Q: What does DFT (r2SCAN) give for tetragonal LuIn₂Sn in #123?
A: The absorption of a small sphere in water (400 to 700 nm) is 12 μm²/μm³ and the absorption of a small sphere in water (700 to 1350 nm) is 3.1 μm²/μm³.